Calculated properties

We ran r²SCAN+rVV10//rev-vdW-DF2 on HCOOH* → CHOH* + O* on Rh(111) precovered with 3.0 CH2CHCH2/nm² (1.01 nm² surface supercell) (remark: the same calculation in rev-vdW-DF2 missed its lab check on clean surfaces' barriers; the slab's lower magnetic state isn't used) and found that its activation barrier from the adsorbed reactant is 0.92 eV.

When IrCl3* → IrCl2* + Cl* on Ir(111) precovered with 7.8 CO/nm² (1.03 nm² surface supercell) is calculated with r²SCAN+rVV10//rev-vdW-DF2 (remark: the same calculation in rev-vdW-DF2 missed its lab check on clean surfaces' barriers; the layer rearranges into a higher form than its reference, and a lower one may exist), the activation barrier from the adsorbed reactant is 0.51 eV, the energy of the transition state relative to the gas-phase reactant is -3.29 eV and the energy of the transition state less that on the clean surface, both relative to the gas is 1.37 eV.